r2SCAN+rVV10 predicts that polar orthorhombic (Pca21) Hf0.5Zr0.5O2 with Sr on 6.25% of the cation sites and compensating vacancies on 3.12% of the O sites ((001) film at -2% biaxial strain, one quasi-random Hf15Zr15Sr2O62 cell, uniform polarization reversal with the polar and spacer layers swapping roles) has a mean travel of the anions relative to the cations of 0.538 Å and an effective charge of an anion over its travel of -2.05 e.

r2SCAN+rVV10 gives polar orthorhombic (Pca21) ZrO2 with Sr on 3.12% of the cation sites and Ta on 6.25% of the cation sites (stress-free, one quasi-random Zr29Ta2SrO64 cell, uniform polarization reversal with oxygen crossing the cation planes, through Pbcm) a mean travel of the anions relative to the cations of 0.697 Å and an effective charge of an anion over its travel of -2.02 e.

r2SCAN+rVV10 predicts that polar Pca2₁ orthorhombic Hf0.5Zr0.5O2 (uniform switching with polar-spacer interchange, (101) film, ε_biax = +1%, one quasirandom Hf16Zr16O64 cell) has a mean travel of the anions relative to the cations of 0.556 Å and an effective charge of an anion over its travel of -1.95 e.

r2SCAN+rVV10 gives wurtzite GaN co-doped with Sr (4.17% of cation sites) and Hf (4.17% of cation sites) (zero stress, single Ga44Sr2Hf2N48 SQS, homogeneous polarization switching via the nonpolar h-BN-like phase) a mean travel of the anions relative to the cations of 1.268 Å and an effective charge of an anion over its travel of -2.98 e.

r2SCAN+rVV10 predicts that polar orthorhombic (Pca21) ZrO2 with Y on 12.5% of the cation sites and compensating vacancies on 3.12% of the O sites (uniform switching with polar-spacer interchange, (001) film, ε_biax = +2%, one quasirandom Zr28Y4O62 cell) (remark: a more distorted form of the stress-free polar phase is lower) has a mean travel of the anions relative to the cations of 0.457 Å and an effective charge of an anion over its travel of -1.90 e.

r2SCAN+rVV10 gives polar orthorhombic (Pca21) HfO2 with Ce on 12.5% of the cation sites ((111) film at 0% biaxial strain, one quasi-random Hf28Ce4O64 cell, uniform polarization reversal with oxygen crossing the cation planes, through Pbcm) a mean travel of the anions relative to the cations of 0.741 Å and an effective charge of an anion over its travel of -2.05 e.

r2SCAN+rVV10 predicts that polar o-ZrO2 with 6.25% of the cations replaced by Sn (uniform switching through the tetragonal structure, (001) film, ε_biax = +2%, one quasirandom Zr30Sn2O64 cell) (remark: the tetragonal structure is no minimum here, so the path may pass by others) has a mean travel of the anions relative to the cations of 0.485 Å and an effective charge of an anion over its travel of -1.87 e.

r2SCAN+rVV10 gives Al,H-codoped polar orthorhombic HfO2 (Pca2₁) with Al on 6.25% of cation sites and H on 3.12% of anion sites (cell relaxed to zero stress, single Hf30Al2O62H2 SQS, all units switched together via the tetragonal structure) (remark: the tetragonal structure is distorted) a mean travel of the anions relative to the cations of 0.520 Å and an effective charge of an anion over its travel of -1.94 e.

r2SCAN+rVV10 predicts that wurtzite AlN co-doped with Mg (8.33% of cation sites) and Zr (8.33% of cation sites) (ε = -1% (biaxial), (0001) film, Al40Mg4Zr4N48 SQS supercell, collective wurtzite-to-wurtzite inversion via the layered-hexagonal geometry) has a mean travel of the anions relative to the cations of 1.177 Å and an effective charge of an anion over its travel of -2.96 e.

r2SCAN+rVV10 gives polar orthorhombic (Pca21) Hf0.5Zr0.5O2 with Al on 6.25% of the cation sites and Cl on 3.12% of the anion sites (stress-free, one quasi-random Hf15Zr15Al2O62Cl2 cell, uniform polarization reversal with the polar and spacer layers swapping roles) a mean travel of the anions relative to the cations of 0.397 Å and an effective charge of an anion over its travel of -1.91 e.

r2SCAN+rVV10 gives polar orthorhombic (Pca21) ZrO2 with Mg on 3.12% of the cation sites, compensating vacancies on 1.56% of the O sites and uncompensated vacancies on 1.56% of the O sites (stress-free, one quasi-random Zr31MgO62 cell, uniform polarization reversal with the polar and spacer layers swapping roles) a mean travel of the anions relative to the cations of 0.546 Å and an effective charge of an anion over its travel of -2.02 e.

r2SCAN+rVV10 gives polar orthorhombic (Pca21) Hf0.5Zr0.5O2 with Sr on 3.12% of the cation sites and compensating vacancies on 1.56% of the O sites ((001) epitaxial film, biaxial strain of +1%, alloy modelled by one Zr16Hf15SrO63 SQS, spatially uniform switching by oxygen transit through the metal planes, via Pbcm) a mean travel of the anions relative to the cations of 0.702 Å and an effective charge of an anion over its travel of -2.05 e.

r2SCAN+rVV10 predicts that polar orthorhombic (Pca21) HfO2 with Sc on 6.25% of the cation sites and compensating vacancies on 1.56% of the O sites (uniform switching with polar-spacer interchange, (111) film, ε_biax = -2%, one quasirandom Hf30Sc2O63 cell) has a mean travel of the anions relative to the cations of 0.576 Å and an effective charge of an anion over its travel of -1.95 e.

r2SCAN+rVV10 predicts that wurtzite GaN co-doped with Be (12.5% of cation sites) and Ti (12.5% of cation sites) (zero stress, single Ga36Be6Ti6N48 SQS, homogeneous polarization switching via the nonpolar h-BN-like phase) has a mean travel of the anions relative to the cations of 1.229 Å and an effective charge of an anion over its travel of -2.98 e.

r2SCAN+rVV10 gives Hf0.5Zr0.5O2:(Sr,Ta) in the polar Pca2₁ phase, on 3.12% and 6.25% of cation sites respectively (stress-free, one SQS (Zr15Hf14Ta2SrO64), homogeneous switching, polar layers become spacers and spacers become polar) a mean travel of the anions relative to the cations of 0.576 Å and an effective charge of an anion over its travel of -1.96 e.

r2SCAN+rVV10 gives polar o-ZrO2 with 12.5% of the cations replaced by Ti ((001) epitaxial film, biaxial strain of +2%, alloy modelled by one Zr28Ti4O64 SQS, spatially uniform switching by oxygen transit through the metal planes, via Pbcm) a mean travel of the anions relative to the cations of 0.867 Å and an effective charge of an anion over its travel of -2.07 e.

r2SCAN+rVV10 predicts that V,N-codoped polar orthorhombic ZrO2 (Pca2₁) with V on 6.25% of cation sites and N on 3.12% of anion sites (cell relaxed to zero stress, single Zr30V2O62N2 SQS, all units switched together via the tetragonal structure) has a mean travel of the anions relative to the cations of 0.526 Å and an effective charge of an anion over its travel of -1.96 e.

r2SCAN+rVV10 gives polar orthorhombic (Pca21) ZrO2 with Ta on 6.25% of the cation sites and N on 3.12% of the anion sites (stress-free, one quasi-random Zr30Ta2O62N2 cell, uniform polarization reversal through the tetragonal structure) a mean travel of the anions relative to the cations of 0.568 Å and an effective charge of an anion over its travel of -1.97 e.

r2SCAN+rVV10 gives Hf0.5Zr0.5O2:(Ba,Ta) in the polar Pca2₁ phase, on 3.12% and 6.25% of cation sites respectively (cell relaxed to zero stress, single Zr15Hf14Ta2BaO64 SQS, all units switched together via the tetragonal structure) a mean travel of the anions relative to the cations of 0.583 Å and an effective charge of an anion over its travel of -1.96 e.

r2SCAN+rVV10 gives polar orthorhombic (Pca21) HfO2 with Sc on 9.38% of the cation sites and P on 9.38% of the cation sites (stress-free, one quasi-random Hf26Sc3P3O64 cell, uniform polarization reversal with oxygen crossing the cation planes, through Pbcm) a mean travel of the anions relative to the cations of 0.755 Å and an effective charge of an anion over its travel of -2.08 e.

r2SCAN+rVV10 gives polar orthorhombic (Pca21) ZrO2 with Ba on 3.12% of the cation sites and W on 3.12% of the cation sites (stress-free, one quasi-random Zr30BaWO64 cell, uniform polarization reversal with oxygen crossing the cation planes, through Pbcm) a mean travel of the anions relative to the cations of 0.706 Å and an effective charge of an anion over its travel of -2.03 e.